DFT results

When hexagonal CaCu6Ga4 in P-6m2, hexagonal is calculated with r2SCAN, the g(E_F) is 0.34 per eV per atom.
We ran r2SCAN+rVV10 on monoclinic IrLa4RhTe2 in P2/m, monoclinic and found that its g(E_F) is 0.66 per eV per atom.